crystal; symmetry; system; functional; remark; surface energy [J/m2]; experiment
chalcopyrite-type zinc tin antimonide; -; (1 1 1) facet; r2SCAN+rVV10; -; 0.7; -
tetragonal Cu16InB15Se32; #82; (1 0 1) facet; r²SCAN; -; 0.4; -
NASICON-type calcium titanium phosphate; -; (11-26) facet; r²SCAN; -; 1.0; -
tetragonal Ca2SnGe2; #127; (2 0 1) facet; r²SCAN; -; 0.7; -
cubic Rb2Pb2Te3; #199; (1 0 0) facet; r2SCAN+rVV10; may be polar; 0.4; -
L12 ScIr3; Pm-3m; (111) surface; r2SCAN+rVV10; -; 2.6; -
Cu8In7CrSe8S8; C2; (22-1) surface; r²SCAN; -; 0.5; -
cubic cadmium oxide (CdO); #221; (1 0 0) facet; r²SCAN; perhaps lowered by a distortion; 0.8; CdO (Fm-3m): mean surface energy 0.5 J/m² (rough surface enthalpy from heat of dissolution of powder, heat of solution calorimetry)
tetragonal Hf2In; #140; (1 0 1) facet; r2SCAN+rVV10; -; 1.8; -
hexagonal TbZnGe; #194; (0001) facet; r²SCAN; -; 1.5; -
monoclinic NiTeO4; #14; (0 1 0) facet; r²SCAN; -; 1.1; -
trigonal Na2Pb2S3; #164; (11-23) facet; r2SCAN+rVV10; -; 0.3; -
Cd2SiS4; I-4; (001) surface; r²SCAN; -; 0.5; -
rhombohedral Dy2Fe14Al3; #160; (01-12) facet; r²SCAN; -; 2.0; -
cubic Sc2Ir6B; #225; (3 3 1) facet; r²SCAN; -; 2.8; -
MoMn8Ni9Al18; C2/m; (110) surface; r²SCAN; -; 1.9; -
monoclinic Ba2WO3F4; #9; (0 1 0) facet; r²SCAN; -; 0.5; -
tetragonal Cu3AlS4; #121; (1 1 1) facet; r²SCAN; -; 0.7; -
A15 niobium-tin; -; (2 1 1) facet; r2SCAN+rVV10; -; 2.2; -
trigonal IrGe4; #152; (11-20) facet; r²SCAN; -; 1.1; -
AgGe2As3; Cc; (021) surface; r²SCAN; -; 0.5; -
tetragonal Cu2InGaS4; #121; (0 0 1) facet; r2SCAN+rVV10; may be polar; 1.5; -
WCr2; I4/mmm; (213) surface; r²SCAN; -; 3.3; -
monoclinic AsSe2; #12; (0 0 1) facet; r2SCAN+rVV10; -; 0.2; -